tetragonal MnNi₃Be₂ (P4/mmm, No. 123) by DFT (r2SCAN) -> energy of formation -0.4 eV per atom